Simulation summary

According to TASK, orthorhombic ordered Hg0.75Mg0.25S0.5Se0.5 in Cmm2 has an average electron effective mass of 0.13 m_e.
At the DFT-PBEsol level, Al2SiS in I-42d shows an average electron effective mass of 0.32 m_e.
According to PBEsol+D3, orthorhombic LiSb3O4F2 in Amm2 (remark: doubtful) has an average electron effective mass of 0.46 m_e.
According to optB88-vdW, cubic CuPF6 in Fm-3m has an average electron effective mass of 0.54 m_e.